Computed values

Crystal & Symmetry & Functional & Interband contribution to ε2 at 3 eV & Interband contribution to ε2 at 5 eV \\
\hline
Ca3Co8B6 & Fmmm & r²SCAN & 9.9 & 6.8 \\